DFT results

compound	case	method	remark	binding energy (positive if bound) w.r.t. free H and F atoms, total charge +1 before and after [eV]	binding energy (positive if bound) w.r.t. free H and F atoms, total charge 0 before and after [eV]	binding energy (positive if bound) relative to a free H atom and a free F atom (Fermi level at the VBM of In0.5Ga0.5As) [eV]	binding energy (positive if bound) relative to a free H atom and a free F atom (Fermi level at mid-gap of In0.5Ga0.5As) [eV]	binding energy (positive if bound) relative to a free H atom and a free F atom (Fermi level at the CBM of In0.5Ga0.5As) [eV]
regular As-As bond with added H and F near the interface of Al2O3 on As-terminated In0.5Ga0.5As(001)	distance from interface 1 1.2 Å, within In0.5Ga0.5As, upper (001) face ending in As and adjoining Al2O3	HSE06 hybrid DFT	one site in one model; includes a wider rearrangement of the stack; not checked against measurements	7.37	7.46	7.46	7.46	7.46